Simulation summary

With HSE06 ΔSCF on r²SCAN+rVV10 geometries, we obtain for a C atom (in C8H11O2Si; bonded to 3 H and O; one of 2 alike) of reacted SiPh(OMe)3 (split into C8H11O2Si (on O) and CH3O (on Si)) on dried a-SiO2 with strained, exposed Si atoms and 1.4 free OH groups per nm² (coverage 0.69 × 10¹⁴ cm⁻²) (remark: not checked against measurements; one small patch, and a learned potential made the glass; the surface is metastable, as it has a lower form; other products may be lower) a core-level C 1s binding-energy shift (relative to C bonded to 3 H and O in gaseous SiPh(OMe)3) of -0.86 eV.